{"formula": "Hf1 O4 Zr1", "sg": "Pc", "case": "defect pair of a H interstitial defect and a substitutional C impurity at the O site, on the O sublattice with 2 Hf and 1 Zr neighbours, average bond length 2.11 Å, total magnetization 1 μB for q = +2 and 0 μB for q = +1, in a metastable structure at q = +1", "xc": "HISS", "remark": "it has rearranged away from the named sites; one charge is never the lowest (negative U); such values missed their lab check", "FWHM at 0 K of the luminescence from electron capture by a centre of charge +2 [eV]": 0.58}